Simulation summary

MgBa2S3 in P-3m1, No. 164
functional: r²SCAN
formation energy from the elements: -2.06 eV/atom

Nb2TaB6 in R-3m, No. 166
functional: rSCAN
formation energy from the elements: -0.75 eV/atom

Sr2OBr2 in Ibam, No. 72
functional: r2SCAN+D3(BJ)
remark: doubtful: it includes the strain energy of another functional's geometry
formation energy from the elements: -2.83 eV/atom

AlAgIrMg in F-43m, No. 216
functional: GGA-PBEsol
formation energy from the elements: -0.39 eV/atom

MgCd5S6 in C2/m, No. 12
functional: WC
remark: doubtful: it includes the strain energy of another functional's geometry
formation energy from the elements: -0.70 eV/atom

BaSrZnGe in Amm2
functional: PET-OMat-S (machine-learned potential)
formation energy from the elements: -0.38 eV/atom

Al3CuRu2 in Cmmm, No. 65
functional: r²SCAN
formation energy from the elements: -0.67 eV/atom

MgPb4Se2Te3 in R3m, No. 160
functional: MACE-MPA-0 (machine-learned potential)
formation energy from the elements: -0.56 eV/atom

BeHg3S4 in I-42m
functional: rVV10
formation energy from the elements: -0.41 eV/atom

Ag3Ru3Mo2 in Amm2, No. 38
functional: AM05
remark: doubtful: it includes the strain energy of another functional's geometry
formation energy from the elements: 0.39 eV/atom

Ta3MgB8 in P6/mmm, No. 191
functional: HSE
remark: doubtful: it includes the strain energy of another functional's geometry
formation energy from the elements: -0.62 eV/atom

Fe2BaO6 in P-31m, No. 162
functional: GGA-PBEsol
remark: not the ground state
formation energy from the elements: -1.63 eV/atom

K2Na4BiAs in Pmm2
functional: HSE
formation energy from the elements: -0.43 eV/atom

Sc4SnN2S in P-6m2
functional: vdW-DF2
formation energy from the elements: -1.60 eV/atom

diyttrium carbide electride
functional: AM05
remark: doubtful: it includes the strain energy of another functional's geometry
formation energy from the elements: -0.32 eV/atom

La2TiTe in R-3m
functional: r²SCAN
remark: not the ground state
formation energy from the elements: -0.52 eV/atom

ordered W0.25Mo0.75N in Cmm2, No. 35
functional: HSE
formation energy from the elements: -0.21 eV/atom

BeCsBr2Cl in Cmc21, No. 36
functional: PET-OMAD-S (machine-learned potential)
formation energy from the elements: -1.59 eV/atom

TaHfWC3 in Imm2, No. 44
functional: HSE
formation energy from the elements: -0.54 eV/atom

In3Hg2Na3Te8 in P-4, No. 81
functional: DFT-LDA
remark: doubtful: it includes the strain energy of another functional's geometry
formation energy from the elements: -0.39 eV/atom

Mo2IrNi in Pmmm
functional: BEEF-vdW
formation energy from the elements: -0.14 eV/atom

In5N2PAs2 in Cm, No. 8
functional: SevenNet-l3i5 (machine-learned potential)
formation energy from the elements: 0.01 eV/atom

Hg3Ga3Te2SeI3 in P31m
functional: r2SCAN+D3(BJ)
formation energy from the elements: -0.47 eV/atom

BaZn2GeGa in I4mm, No. 107
functional: DFT-LDA
formation energy from the elements: -0.41 eV/atom